LAK on r2SCAN geometries gives an O atom (bonded to 2 In and 2 Ga; 3.74 Å from the defect) at an O vacancy (charge 0; the missing O was bonded to 2 In, 1 Ga and 1 Zn; nearest metals In at 1.9 Å, Zn at 2.0 Å, Ga at 2.0 Å, In at 2.1 Å and Zn at 3.3 Å) in amorphous InGaZnO4 (remark: such values missed their lab check; a learned potential made the glass) a ¹⁷O quadrupolar coupling constant C_Q of 2.52 MHz.